DFT-PBE gives the (1 0 0) surface of rutile TiO2 (d_slab = 7.0 Å) a γ_surf of 0.72 J m-2. Experimentally, TiO2 (rutile, P42/mnm) has a mean surface energy of 2.2 J/m² (surface enthalpy).
DFT-PBEsol gives the (100) surface of In2GaAs3 [I-4m2] (8.4 Å film) an electron affinity χ of 4.05 eV.
DFT-PBEsol gives I at the Se position (ISe) (next to 3 Sn) in a sheet of titanium tin selenide TiSn2Se6 (1 in every 18 substituted) an energy of substitution of -0.65 eV.
TPSS predicts that B4P3N [#215] (remark: doubtful: it includes the strain energy of another functional's geometry) has an energy of mixing ΔE_mix (reference states: BN and BP, both in space group F-43m) of 347.7 meV per atom.
vdW-DF predicts that Sr at the Ba position (SrBa) (site 1 of 2) in barium hafnium titanium oxide Ba3HfTi2O9 [#25] (1 in every 6 substituted) (remark: doubtful: it includes the strain energy of another functional's geometry) has an energy of substitution of 0.01 eV.
DFT-PBE predicts that the yttrium aluminum fluoride YAl3F12 [#229] has a formation energy from the elements of -3.66 eV/atom.
DFT-PBEsol predicts that the (11-20) surface of Si2GeSn [#160] (hydrogen-terminated film, 8.2 Å thick) has an electron affinity χ of 3.43 eV.
DFT-r2SCAN gives Fe at the Ni position (FeNi) (next to 2 Ge and 1 Si) in Sr2Ni2SiGe [#25] (with 12.5% iron) a N(E) within ~0.4 eV of EF of 0.714 states/eV per atom, a spin polarization ratio near the Fermi energy of 7.09 %, a total spin magnetic moment of the cell of 1.019 Bohr magnetons and a maximum site-projected spin moment of 2.526 Bohr magnetons.